r²SCAN gives zinc-blende CdS (F-43m) (at 2 GPa) an orientationally averaged effective hole mass (harmonic average) of 0.331 m_e. In experiments on CdS (P63mc) at ambient pressure, the hole mass is 0.8 m_e (300 K).

optB86b-vdW gives WMo3S8 (Pmm2) an orientationally averaged effective hole mass (harmonic average) of 0.749 m_e.